Computed values

Calculations on ZnIrF6 (R-3) with MACE-MPA-0 (machine-learned potential) yield a volume of 14.0 Å³/atom.